compound, space group, system, theory, e²qQ/h for ⁶⁹Ga [MHz], Voronoi spin population of the atom [electrons]
alpha-quartz silicon dioxide, P3_221, "nitrogen replacing oxygen paired with gallium replacing silicon (N_O–Ga_Si), charge 0, spin 1, about C1 symmetry, nucleus: Ga with 3 O at 1.76 to 1.77 Å and 1 N at 2.00 Å, part of the defect, 2.0 Å from the atom with the most spin", PBEsol on HSE06 geometries, 47.3, -0.001